{"compound": "monoclinic Y2Si4CN6", "space_group": "P21/c", "method": "r²SCAN+U, at the ground state's structure", "estimated depth of the Ce³⁺ 5d level below the conduction band edge [eV]": 0.61}
{"compound": "monoclinic Li2SnS3", "space_group": "C2/c", "method": "the study of doping limits (r²SCAN+rVV10, against HSE06's band edges)", "n-type pinning energy below the CBM [eV]": 0.00, "E_pin(p-type) − E_VBM [eV]": 0.78, "lesser of the p-type doping limit above EV and the n-type doping limit below EC [eV]": 0.00}
{"compound": "orthorhombic Mg2InPN4", "space_group": "Pmn21", "method": "HSE06", "magnetic moment [μ_B/atom]": 0.00}
{"compound": "monoclinic ScHf3Si4", "space_group": "Pm", "method": "r²SCAN", "formation energy per atom [eV per atom]": -0.85}